crystal & case & theory & remark & E_b (positive if bound) vs. interstitial F 5.8 Å into amorphous In2O3, E_F at the valence band maximum of amorphous In2O3 [eV] \\
\hline
F-decorated O vacancy near the interface of amorphous HfO2 on amorphous In2O3 & 6.5 Å into the amorphous In2O3 from interface 1 & r2SCAN & one site in one model; a lower structure may be missing; not checked against measurements & 1.97 \\